First-principles data

[r2SCAN] Hf1 Sc1 Zn3 (Cmcm): mean Bader atomic volume of scandium = 11.9 Å3, mean Bader atomic volume of hafnium = 17.6 Å3, mean Bader atomic volume of zinc = 19.4 Å3
[HSE06] Ca2 Nb1 O6 Y1 (P2₁/c): calculated direct band gap = 5.11 eV, calculated band gap in the presence of spin-orbit coupling = 5.03 eV
[HSE06] RbLiBeBr4 (P21/m): calculated Eg = 5.35 eV
[r2SCAN+U shifted to the HSE06 gap] Ho5 O12 V2 (P1̄): real part of the refractive index at 589 nm with the electric field 17° off the a axis = 0.01, n (λ = 589 nm, E at 17° to c) = 2.16, refractive index at 589 nm normal to the ac plane = 2.38
[r2SCAN] Ga1 Ti2 (P6₃/mmc): L* value = 78, a* (CIELAB colour) = 2, CIELAB b* = 2, CIELAB chroma = 3
[r2SCAN+rVV10] Ag1 Br1 H1 (Fmmm): average Bader charge of Ag = 0.43 e, average Bader charge of H = -0.01 e, average Bader charge of Br = -0.43 e
[r2SCAN shifted to the HSE06 gap] UMoO6 (P21/c): index of refraction along b at a wavelength of 589 nm = 2.03, n (λ = 589 nm, E at 42° to c) = 2.04, real part of the refractive index at 589 nm with the electric field 27° off the a axis = 2.06
[r2SCAN] As2 Ce1 Rh2 (P4/nmm): absorptive part of the interband relative permittivity at 0.5 eV = 62, absorptive part of the interband relative permittivity at 0.75 eV = 35, absorptive part of the interband relative permittivity at 1 eV = 31, absorptive part of the interband relative permittivity at 1.25 eV = 24, absorptive part of the interband relative permittivity at 1.5 eV = 23, absorptive part of the interband relative permittivity at 2 eV = 15
[r2SCAN] Ge1 La1 Mn2 N1 (Cmcm): mean Mn spin magnetic moment including the spin polarization it induces = 3.84 Bohr magnetons
[r2SCAN+U] Ba3 Ga1 O9 Pu2 (P3): volume = 15.2 Å3/atom
[r2SCAN] Cr2PaIO8 (Cmmm): density of states effective mass for electrons = 2.2 m_e, Nc at room temperature = 8.2e+19 cm⁻³, separation between the lowest conduction band and the next one of the same spin = 0.16 eV, hole effective mass = 1.1 m_e, effective hole mass for density of states calculations = 1.5 m_e, effective density of states in the valence band at room temperature = 4.4e+19 cm⁻³
[r2SCAN] Br6 Li3 Lu1 (C2/c): bandgap (r2SCAN, SOC not included) = 4.91 eV
[r2SCAN] CmZnSbO (P4/nmm): density of states effective mass for electrons = 0.34 m_e, Nc at room temperature = 5.1e+18 cm⁻³, separation between the lowest conduction band and the next one of the same spin = 0.81 eV, hole effective mass = 0.31 m_e, effective hole mass for density of states calculations = 2.4 m_e, effective density of states in the valence band at room temperature = 9.6e+19 cm⁻³
[r2SCAN] Ni1 Pd1 Sn1 Y1 (F4̄3m): Y 4d electron count per atom (filled states) = 2.2, occupied Y 4d band center relative to the Fermi level = -2.79 eV, Ni 3d electron count per atom (filled states) = 9.0, occupied Ni 3d band center relative to the Fermi level = -1.50 eV, Pd 4d electron count per atom (filled states) = 9.3, occupied Pd 4d band center relative to the Fermi level = -3.45 eV
[r2SCAN+rVV10] Au1 Cl5 (Cmcm): ΔHf = -0.31 eV/atom
[r2SCAN+rVV10] RuC3O3Br2 (C2/m): K/G = 2.22, speed of sound (longitudinal) = 2.49 km/s, shear sound velocity = 1.32 km/s, mean sound velocity vm = 1.47 km/s, TD = 165 K, minimal lattice thermal conductivity (k_min) = 0.40 W/m·K
[r2SCAN+U shifted to the HSE06 gap] Mg1 O8 Ti4 (F4̄3m): α_dir(589 nm) = 20 per μm, ideal solar cell efficiency for a 0.5 μm thick absorber with direct absorption only = 24.5 %
[r2SCAN] Al1 B4 Ta1 (Immm): unscreened Drude plasma energy = 5.17 eV, smallest principal value of unscreened ħω_p = 5.02 eV, solar absorptance at zero transmittance = 44 %, daylight transmittance of a 10 nm film = 28 %, energy width ΔE of the hyperbolic window = 0.00 eV, ⟨ε2^inter⟩ (800–2500 nm) = 28
[r2SCAN+U] Ge2 Ni1 O6 Zn1 (C2/c): density of states effective mass for electrons = 0.32 m_e, Nc at room temperature = 4.5e+18 cm⁻³, separation between the lowest conduction band and the next one of the same spin = 1.72 eV, hole effective mass = 5.1 m_e, effective hole mass for density of states calculations = 9.6 m_e, effective density of states in the valence band at room temperature = 7.5e+20 cm⁻³
[r2SCAN] WZn6 (Fm-3m): size of the spin moment per tungsten atom with spin-orbit interaction included = 0.14 Bohr magnetons, net spin magnetisation including spin-orbit coupling = 0.21 μB per formula unit
[r2SCAN+rVV10 shifted to the HSE06 gap] Cu1 Mn1 Na1 Te2 (P3m1): no(589 nm) = 3.14, refractive index at 589 nm for light polarized along c = 2.95
[r2SCAN] Mg3 N4 U1 (I4/mmm): mean Bader atomic volume of magnesium = 4.9 Å3, mean Bader atomic volume of uranium = 14.5 Å3, mean Bader atomic volume of nitrogen = 15.5 Å3
[r2SCAN] O6 Sn1 Ti2 (P3̄1m): electric field gradient Vzz at Ti = 1.35 ×10²¹ V/m², quadrupole asymmetry parameter for titanium = 0.00, magnitude of e²qQ/h at the Ti site = 8.05 MHz, highest pure quadrupole resonance frequency of titanium = 1.73 MHz, electric field gradient Vzz at Sn = -0.77 ×10²¹ V/m², quadrupole asymmetry parameter for tin = 0.00
[r2SCAN+U] BaMgVF7 (P21/c): electric field gradient Vzz at Ba = -5.07 ×10²¹ V/m², quadrupole asymmetry parameter for barium = 0.79, magnitude of e²qQ/h at the Ba site = 29.0 MHz, highest pure quadrupole resonance frequency of barium = 15.9 MHz, electric field gradient Vzz at Mg = -1.06 ×10²¹ V/m², quadrupole asymmetry parameter for magnesium = 0.87
[r2SCAN] F6 Rb2 Rh1 (P3̄m1): electric field gradient Vzz at F = 16.6 ×10²¹ V/m², quadrupole asymmetry parameter for fluorine = 0.21
[r2SCAN+rVV10 shifted to the HSE06 gap] Cl6 In1 K1 Tl2 (R3̄): long-wavelength limit of the optical refractive index n∞ = 1.83, electronic part of the relative permittivity (εel) = 3.37, real part of the complex refractive index at 589 nm = 1.88, long-wavelength Δn = 0.006, birefringence at 589 nm = 0.006, Abbe number = 29
[r2SCAN] Pd1 Pr1 Sn1 (P6̄2m): mean Bader atomic volume of praseodymium = 21.0 Å3, mean Bader atomic volume of palladium = 23.7 Å3, mean Bader atomic volume of tin = 25.6 Å3
[r2SCAN] Cu2 Ge2 Y1 (P4/nmm): D(EF) = 0.35 per eV per atom
[r2SCAN] Ga1 Ir4 Si3 Y2 (P4̄m2), 193Ir Mössbauer spectroscopy: mean IS (vs. metallic Ir) = 0.68 mm/s
[r2SCAN] Pd4Cu3In (P4/mmm): volume-normalized absorption cross section of a small nanosphere in water (400–700 nm) = 21 μm²/μm³, volume-normalized absorption cross section of a small nanosphere in water (700–1350 nm) = 5.0 μm²/μm³
[HSE06] C18H24N4O8S2 (P-1): calculated direct band gap = 4.09 eV, calculated band gap in the presence of spin-orbit coupling = 4.06 eV
[r2SCAN] Mg1 Rh5 Zr6 (Immm): average Bader charge of Mg = 1.48 e, average Bader charge of Zr = 1.42 e, average Bader charge of Rh = -2.00 e